PBEsol on HSE06 geometries gives Al on Ga's site next to a vacancy of Ga in InGaZnO4 (P2/m) (Ga and Zn ordered in rows, charge -2, spin 1/2, about Cs symmetry, nucleus: O with 1 Al at 1.83 Å and 2 Zn at 2.08 Å, with the most spin) an isotropic ¹⁷O hyperfine coupling a of -24.9 MHz, an axial ¹⁷O hyperfine coupling b (A∥ = a + 2b) of -75.6 MHz, a quadrupole coupling eQVzz/h of ¹⁷O of -5.43 MHz and a net spin on the atom (in its Voronoi cell) of 0.509 electrons.